## the reactant complex of the gas-phase ligand exchange WH3(O)Cl + BH3 → WH4(O) + BH2Cl, singlet
PW6B95-D3(BJ)//ωB97X-D3(BJ) (ωB97X-V for some structures) results
remark: not checked against measurements
enthalpy at 298 K relative to the separated reactants: -138.5 kJ/mol

## gas-phase ZrHF3···BH3 adduct formed prior to ligand exchange to ZrH2F2 and BH2F, S = 0
ωB97M-V//ωB97X-D3(BJ) results
remark: not checked against measurements
enthalpy at 298 K relative to the separated reactants: -197.9 kJ/mol

## product complex for the gas-phase protonolysis reaction Mo(CH2CHCH2)4 + HI → Mo(CH2CHCH2)3I + CH3CHCH2, S = 0
r2SCAN-D4//ωB97X-D3(BJ) results
remark: not checked against measurements
enthalpy at 298 K relative to the separated reactants: -90.9 kJ/mol

## the product complex of the gas-phase ligand exchange Rh(acac)(cod) + BCl3 → Rh(cod)Cl + BCl2OC(CH3)(CHC(CH3)(O)), singlet; acac: acetylacetonate, cod: 1,5-cyclooctadiene
PBE0-D3(BJ)//ωB97X-D3(BJ) results
remark: not checked against measurements
enthalpy at 298 K relative to the separated reactants: -145.8 kJ/mol